When interstitially dissolved oxygen at the asymmetric 86° boundary between (8 -9 1 5) and (4 -3 -1 -15) facing planes in hcp ruthenium (ML-potential energy ranking 1 of 143 (1 = lowest energy), solute loading 0.97 atoms per nm²) is calculated with r²SCAN (remark: not checked against measurements), the energy change on moving the solute from its most stable site in bulk Ru to this site (negative if bound) is -2.10 eV.